First-principles data

crystal & functional & energy relative to the R3m structure [meV/atom] \\
\hline
3C-SiC & non-SCC DFTB (tight binding) & -7.15 \\